First-principles data

4H-silicon carbide, Mo substitutional on Si, 4H polytype, charge -1, spin 3/2, on the quasi-cubic site of Si, about Cs symmetry, nucleus: Mo with 4 C at 2.05 to 2.09 Å, part of the defect and with the most spin | PBEsol on HSE06 geometries (remark: transition-metal guests' couplings missed their lab check; the orbital term is left out, and may be large) | isotropic ⁹⁵Mo hyperfine coupling a: 26.9 MHz | anisotropic ⁹⁵Mo hyperfine constant b (A∥ = a + 2b): -5.43 MHz